At the DFT (r2SCAN) level, orthorhombic Ti₃Zr₂Ge₅O₁₅ (Pmm2, no. 25) shows a crystal density of 4.71 g/cc, an energy relative to competing phases of 313 meV per atom and a cohesive energy per atom of 5.84 eV atom⁻¹.